Within HSE06 hybrid DFT, Ga5AuRu4 [P4/mmm, No. 123] (remark: doubtful: it includes the strain energy of another functional's geometry) is found to have a formation energy of -0.4 eV/atom.